compound; case; method; remark; result
CH3CO on the (110) surface of molybdenum; -; optB88-vdW//rev-vdW-DF2; the same calculation in rev-vdW-DF2 missed its lab check; formation energy (against CH4(g), H2O(g) and H2(g)) 0.51 eV
N on O's site in amorphous InGaZnO4 of low density (4.75 g/cm³); at an O site originally bonded to Ga at 1.83 Å, Ga at 1.85 Å, Zn at 1.90 Å, Fermi level at the conduction band minimum, against ½N2 and ½O2; HISS; "a learned potential made the glass; not checked against measurements, and a related check on crystals missed; a single hole may be bound too weakly; one site in one model"; formation energy (charge 0) 4.79 eV
atomic Ru adsorbed on Ru(0001) precovered with 1.9 C6H6 per nm²; 1.59 nm² surface supercell; optB88-vdW//rev-vdW-DF2; the same calculation in rev-vdW-DF2 missed its lab check on clean surfaces; formation energy (against Ru(s)) 1.61 eV
adsorbed Si atom on SiCl-precovered Rh(111), SiCl precoverage 7.0 × 10¹⁴ cm⁻²; 1.01 nm² surface supercell; r²SCAN+rVV10//rev-vdW-DF2; "the same calculation in rev-vdW-DF2 missed its lab check on clean surfaces; the slab's lower magnetic state isn't used"; "formation energy (against SiH4(g) and H2(g)) -1.39 eV; change in adsorption energy from the clean surface (positive if weaker) 0.16 eV"